Within r2SCAN, Cr2Co2NiPt3 (#69) (remark: doubtful: the cell isn't fully relaxed) is found to have a net magnetization of 1.4 μB/atom. A (10-10) film of GdPdSb (about 8 Å thick, with Au for the outermost Pd) was studied in HSE03, where its net magnetization equals 2.4 μB/atom. Within HSEsol, the (100) surface of V2Ni3 (Cmcm) (19.0 Å film) is found to have a net magnetization of 0.8 μB/atom. Within HSE06, the (110) surface of NbFe2In (Fm-3m) (8.6 Å film) is found to have a net magnetization of 1.2 μB/atom. Within r2SCAN, Ba2Sr2Ir2O9 (#164) is found to have a net magnetization of 0.3 μB/atom. Within PBEsol, a (111) slab of K2VBr6 (#225) (slab thickness = 17.6 Å) is found to have a net magnetization of 0.1 μB/atom. Co4Pt6Ni2CuAu3 (P1) was studied in HSE06, where its net magnetization equals 0.7 μB/atom. Within PBEsol, Rh3Cu4Ni (#65) (remark: doubtful) is found to have a net magnetization of 0.2 μB/atom. A (010) slab of PtNi3 (#12) (slab thickness = 6.5 Å) was studied in HSE06 (remark: doubtful: the cells may be in different spin or electronic states, so their differences needn't come from the stated change), where its net magnetization equals 0.8 μB/atom. Within HSE06, a (010) slab of PuOsB4 (#65) (slab thickness = 14.1 Å) (remark: not the ground state) is found to have a net magnetization of 0.8 μB/atom. Within r2SCAN, Cs3RbGd4Se8 (#166) is found to have a net magnetization of 1.8 μB/atom. Hf2VSnS8 (P2/m) was studied in rVV10, where its net magnetization equals 0.1 μB/atom.